When ZrCr4N5 (I4/mmm) is calculated with LDA, the density is 6.824 g/cm³, the mean distance to the nearest neighbour is 1.956 Å, the lattice constant a is 2.965 Å, the lattice constant c is 20.43 Å and the mean distance from the Cr site to its 6 nearest neighbours is 2.067 Å.

We ran PBE on BaPbHf2O6 (P4/mmm) and found that its density is 9.090 g/cm³, its mean distance to the nearest neighbour is 2.257 Å, its lattice constant a is 4.177 Å, its lattice constant c is 8.349 Å and its mean distance from the Hf site to its 6 nearest neighbours is 2.088 Å.

As measured, Sb (alpha (grey), rhombohedral, R-3m) has a density of 6.68 g/cm³ (298 K). We ran PBEsol on bcc Sb and found that its density is 7.853 g/cm³, its mean distance to the nearest neighbour is 3.222 Å, its lattice constant a is 3.720 Å and its mean distance from the Sb site to its 12 nearest neighbours is 3.388 Å.

We ran PBE on CoCdO3 (R-3) and found that its density is 6.449 g/cm³, its mean distance to the nearest neighbour is 1.951 Å, its lattice constant a is 5.100 Å, its lattice constant c is 15.04 Å and its shortest distance from Co to another atom is 1.886 Å.